DFT results

Compound & Symmetry & Case & Method & Remark & O 1s binding energy shift with respect to the corresponding site in the pristine bulk [eV] & ΔE$_B$(O 1s) relative to the perfect-crystal O site average [eV] \\
\hline
InGaZnO$_4$ & #10 & Zn-site vacancy paired with W replacing In, Ga and Zn ordered in rows, charge +1, on the In site with 6 O at 2.17 to 2.23 Å, atom: O with 2 Ga at 1.83 to 1.84 Å and 1 Zn at 2.15 Å, 2.1 Å from the defect & PBEsol ΔSCF on r2SCAN geometries & such values missed their lab check & -0.65 & -0.39 \\